{"formula": "Ba2MnNbO6", "sg": "I4/mmm", "xc": "r2SCAN+rVV10", "ΔH_f [eV atom⁻¹]": -3.0}
{"formula": "BeZr6I12", "sg": "R-3", "xc": "r2SCAN+rVV10", "ΔH_f [eV atom⁻¹]": -1.1}
{"formula": "GeMn3Sc2", "sg": "Ama2", "xc": "r2SCAN meta-GGA", "ΔH_f [eV atom⁻¹]": -0.4}
{"formula": "KNbSe3", "sg": "Cmc21", "xc": "r2SCAN meta-GGA", "ΔH_f [eV atom⁻¹]": -1.1}
{"formula": "half-Heusler MgPdSb", "sg": "F-43m", "xc": "r2SCAN meta-GGA", "ΔH_f [eV atom⁻¹]": -0.7}
{"formula": "Hf2Ta4B13", "sg": "Cmmm", "case": "no spin", "xc": "r2SCAN meta-GGA", "ΔH_f [eV atom⁻¹]": -0.7}
{"formula": "Ca3Fe2MnO8", "sg": "Pmn21", "xc": "r2SCAN meta-GGA", "ΔH_f [eV atom⁻¹]": -2.5}
{"formula": "rhombohedral double perovskite Ba2BiO6Sb", "case": "NM calculation", "xc": "r2SCAN+rVV10", "ΔH_f [eV atom⁻¹]": -2.3}